1. 6-cation-layer rutile (P42/mnm) TiO₂(110) slab in vacuum, 2×1 cell, bare, doped with 2 N for O and 1 O vacancy per 38 Å² cell, dopants in the outermost cation layer: r²SCAN on r²SCAN+rVV10 geometries (remark: the same calculation in r2SCAN+rVV10 missed its lab check) energy of segregation from the center of the slab (negative if exothermic) -0.436 eV per N